Computed values

Within r²SCAN, Y2MgPt4Ga3 in P-4m2 is found to have a nearest neighbours (Pt–Ga) of 2.47 Å, a nearest neighbours (Mg–Pt) of 2.64 Å and a nearest neighbours (Y–Pt) of 3.11 Å.